Simulation summary

According to DFT-PBE, rhombohedral Li2TaNbO6 (space group R3) (biaxially strained by -0.75% in the (0001) plane) has an average volume per atom of 10.7 A^3/atom.